formula; symmetry; case; theory; remark; result
AlN; -; C interstitial defect (C_i), charge +4, atom: N with 1 C at 1.38 Å and 3 Al at 1.96 to 2.09 Å, 1.4 Å from the defect; r²SCAN ΔSCF; such values missed their lab check; "N 1s core-level shift relative to the perfect crystal 4.20 eV; N 1s initial-state CLS vs. defect-free bulk 4.24 eV; screening contribution to the N 1s binding-energy shift with respect to the pristine crystal -0.04 eV"
Al2Cu; I4/mcm, tetragonal; freestanding 0.75 nm (101) film, slab of 12 atomic planes cleaved to leave Al 0.34 Å above the underlying Cu plane on each face, conduction along [010] at 300 K; r2SCAN; not checked against measurements; "width-normalised ballistic conductance for a chemical potential shift of -0.2 eV 6.61 G₀/nm; width-normalised ballistic conductance for a chemical potential shift of -0.1 eV 6.26 G₀/nm; width-normalised ballistic conductance for a chemical potential shift of +0.1 eV 6.69 G₀/nm; width-normalised ballistic conductance for a chemical potential shift of +0.2 eV 7.03 G₀/nm"
hydroxylated monoclinic HfO2(-111), with 2.3 terminal OH and 2.3 bridging OH per nm²; -; "surface Hf atom (bonded to 6 O, and to O of the adsorbate; 1.6 Å below the adsorbate-free surface's top heavy atom) beside the adsorbed product of the step O-Hf(NEtMe)3* + H2O → O-Hf(NEtMe)2(OH)* + HNEtMe (earlier: Hf(NEtMe)4 binds at O-H and loses NEtMe as HNEtMe), coverage 0.76 per nm²"; r²SCAN on r²SCAN+rVV10 geometries; the product may have lower forms; "ground-state Bader charge of Hf 2.67 e; Bader atomic charge q(Hf) in the core-hole final state, hole charge counted 2.83 e"
amorphous InGaZnO_x (In/Ga/Zn molar ratio 5/1/6); -; "O atom (neighbours Zn at 1.96 Å (which has 4 O), In at 2.10 Å (4 O), In at 2.16 Å (6 O), Ga at 2.19 Å (5 O); 3.34 Å from the defect) at an O vacancy (charge +1; the missing O was bonded to 1 In and 3 Zn; nearest metals Zn at 1.8 Å, In at 2.0 Å, Zn at 2.5 Å, Zn at 2.8 Å and Zn at 3.7 Å)"; LAK on r²SCAN geometries; "not checked against measurements; a learned potential made the glass; it may ionize in a larger cell; this form is never the stable one in HSE06"; "¹⁷O Fermi contact term -62.0 MHz; principal value of A(¹⁷O) with the smallest magnitude -44.0 MHz; principal value of A(¹⁷O) with the second-largest magnitude -44.0 MHz; ¹⁷O hyperfine coupling Azz (largest-magnitude principal value) -99.0 MHz"